formula; case; method; remark; C 1s binding energy (referenced to the Fermi level, calibrated to one measured line) [eV]
bare W(110) surface; "C atom (in C4H10AlO; bonded to 3 H and C; one of 2 alike) of reacted AlMe2(OiPr) (split into C4H10AlO (on W) and CH3 (on W)), adsorbate coverage of 0.88 per nm²"; RPBE ΔSCF on r2SCAN+rVV10 geometries; "its lab check passed, but had no case like this; other products may be lower"; 284.82